crystal	space group	functional	result	measured
GeSc4STe6	P-3m1	r2SCAN+rVV10	density 5.223 g/cm³; mean distance to the nearest neighbour 2.847 Å; lattice constant a 4.054 Å; lattice constant c 23.46 Å; mean distance from the Sc site to its 6 nearest neighbours 2.875 Å	-
InPO4	C2221	DFT-PBEsol	density 3.739 g/cm³; mean distance to the nearest neighbour 1.630 Å; lattice constant b 7.248 Å; lattice constant c 7.510 Å; shortest distance from In to another atom 2.034 Å	InPO4 (Cmcm): density = 4.9 g/cm³
Cs3KRb2Au3Br3	Cm	DFT-r2SCAN	density 4.507 g/cm³; mean distance to the nearest neighbour 3.452 Å; lattice constant a 8.612 Å; lattice constant b 14.91 Å; lattice constant c 8.743 Å; β of the conventional cell 109.2 °	-
ZrAgAl2	P4/mmm	DFT-r2SCAN	density 5.954 g/cm³; mean distance to the nearest neighbour 2.897 Å; lattice constant a 4.211 Å; lattice constant c 3.979 Å; mean distance from the Ag site to its 12 nearest neighbours 2.924 Å	-
Hf2MoCu	Fm-3m	DFT-r2SCAN	density 12.36 g/cm³; mean distance to the nearest neighbour 2.824 Å; lattice constant a 6.522 Å; mean distance from the Cu site to its 8 nearest neighbours 2.824 Å	-
BeCdO2	Pmc21	DFT-r2SCAN	density 6.023 g/cm³; mean distance to the nearest neighbour 1.793 Å; lattice constant a 2.989 Å; lattice constant b 5.599 Å; lattice constant c 5.055 Å; shortest distance from Cd to another atom 2.187 Å	-
AgIrZn2	I-4m2	DFT-r2SCAN	density 12.27 g/cm³; mean distance to the nearest neighbour 2.659 Å; lattice constant a 3.760 Å; lattice constant c 8.247 Å; mean distance from the Ag site to its 12 nearest neighbours 2.746 Å	-
LiCuGa2SeS3	P1	DFT-HSE06	density 3.963 g/cm³; mean distance to the nearest neighbour 2.325 Å; lattice constant a 5.488 Å; lattice constant b 5.544 Å; lattice constant c 6.544 Å; mean distance from Se to its 4 nearest neighbours 2.442 Å	-
Hf2NbCN2	I4mm	DFT-r2SCAN	density 11.70 g/cm³; mean distance to the nearest neighbour 2.230 Å; lattice constant a 3.194 Å; lattice constant c 13.63 Å; mean distance from the Nb site to its 6 nearest neighbours 2.264 Å	-
TaSiCSn	R3m	DFT-r2SCAN	density 8.145 g/cm³; mean distance to the nearest neighbour 2.090 Å; lattice constant a 3.250 Å; lattice constant c 22.72 Å; mean distance from the Ta site to its 4 nearest neighbours 2.723 Å	-
K2ScSbS4	P2/m	DFT-r2SCAN	density 3.156 g/cm³; mean distance to the nearest neighbour 2.782 Å; lattice constant a 6.888 Å; lattice constant b 3.927 Å; lattice constant c 7.593 Å; β of the conventional cell 107.0 °	-
Ir2PtNi	Pmmm	DFT-PBEsol	density 19.64 g/cm³; mean distance to the nearest neighbour 2.610 Å; lattice constant a 2.702 Å; lattice constant b 3.715 Å; lattice constant c 5.374 Å; mean distance from the Ir site to its 12 nearest neighbours 2.673 Å	-